Calculated properties

Compound & Case & Method & Remark & Result \\
\hline
methylated a-SiO2 representing SiOCH, with surface densities of 2.8 nm⁻² for Si-CH3 and 1.4 nm⁻² for OH & reaction RuCpEt(CO)2 → Ru(C5H5)Et(CO)* + CO (RuCpEt(CO)2 = dicarbonyl(cyclopentadienyl)(ethyl)ruthenium) at a full inhibitor layer of acetic acid (bound by AcOH + OH* → C2H3O2* + H2O; 0.7 per nm²), cell footprint 1.45 nm² & optB88-vdW//r²SCAN+rVV10 & not checked against measurements; from a constrained structure, not a true saddle; one patch of a glass that a learned potential made; the slab may have a lower form & transition-state energy relative to the separated reactants 1.41 eV; activation barrier relative to the adsorbed state 2.16 eV; ΔETS = ETS(with inhibitor) − ETS(without inhibitor), best site on each surface 0.30 eV \\
a-InGaZnO4 obtained at a quenching rate of 270 K ps⁻¹ & In atom (bonded to 5 O; 3.65 Å from the defect) at an O vacancy (charge 0; the missing O was bonded to 1 In, 1 Ga and 1 Zn; nearest metals Ga at 1.6 Å, In at 2.4 Å, Zn at 2.5 Å, Zn at 2.8 Å and In at 3.0 Å) & DFT (r2SCAN) & not checked against measurements; a learned potential made the glass; it may ionize in a larger cell; with the core hole its sign may differ & initial-state In 1s core-level binding energy shift relative to the In average in the defect-free film 0.33 eV; initial-state chemical shift of the In 1s XPS binding energy from the same atom's defect-free value 0.05 eV \\